Calculated properties

Q: What does DFT (PBEsol) give for a neutral Al vacancy (site 1 of 3) in zirconium trialuminide (No. 12) (32 atoms per supercell) (remark: doubtful: it relaxed to a cell whose proportions differ from the given one's by over 8%)?
A: The DOS near EF (about ±0.4 eV) is 0.324 states/eV per atom.

Task: estimate the r²SCAN+D3(BJ) result for an atomically thin sheet of BiSF (No. 156) (3L) (remark: doubtful).
Answer: distance between the outermost atomic planes 12.06 Å and mean interlayer d-spacing 4.788 Å

Task: estimate the SG4 result for a (001) slab of PdAu2In6 (No. 71) (6.9-Å-thick slab).
Answer: E_vac − EF 4.16 eV

Task: estimate the r²SCAN+rVV10 result for Al substituting for Si (site 5 of 6) in Si3GeSn2 (No. 156) (sublattice concentration 1/18).
Answer: substitution energy E_sub 0.25 eV

Q: What does DFT (LDA) give for CrRh (No. 65) (remark: doubtful: it includes the strain energy of another functional's geometry)?
A: The formation energy per atom is -0.06 eV/atom.

Q: What does PBEsol+SOC give for a (001) film of InSn2 (about 7 Å thick, with Sb for the outermost Sn)?
A: The E_vac − EF is 4.53 eV.

Task: estimate the DFT (PBEsol) result for a neutral O vacancy in Ba2ScHfO6 (No. 225) (supercell size: 30 atoms, reference: pure elements).
Answer: defect formation energy 0.49 eV

Task: estimate the DFT (r2SCAN) result for Hf3ZrP4 (No. 156).
Answer: a 3.671 Å and length of lattice vector c 12.40 Å

Task: estimate the r²SCAN+rVV10 result for WMo2VTe8 (P3m1).
Answer: a 3.555 Å and length of lattice vector c 28.26 Å

Task: estimate the hybrid DFT (HSE06) result for Na substituting for Sr in Sr3Al3Ge2SbO14 (No. 150) (sublattice concentration 1/6) (remark: doubtful: the run may have ended in a false, metastable or unconverged electronic or spin state).
Answer: calculated widest band gap in the vicinity of the Fermi level 5.027 eV, calculated energy separation between the highest filled and lowest empty states 0.000 eV and largest local magnetic moment (spin contribution) 0.164 Bohr magnetons

Task: estimate the HSE06+D3 result for an atomically thin sheet of YFBr2 (No. 71) (2L).
Answer: calculated minimum direct band gap 5.152 eV

Q: What does DFT (PBEsol) give for neutral H at an interstitial site in Ti2Ge (No. 129) (24-atom host supercell, Ti-rich regime)?
A: The defect formation energy is -0.78 eV.